{"compound": "amorphous InGaZnO4 of low density (5.24 g/cm³)", "system": "O atom (bonded to 2 In, 1 Ga and 1 Zn; 2.84 Å from the defect) at interstitial H (charge -1; as H on metal; nearest metals Ga at 1.6 Å, In at 2.0 Å, Ga at 2.9 Å, Ga at 3.1 Å and Ga at 3.1 Å)", "method": "LAK on r2SCAN geometries", "remark": "such values missed their lab check; a learned potential made the glass; usually not the lowest form at this charge", "¹⁷O quadrupole coupling constant (C_Q) [MHz]": 2.12}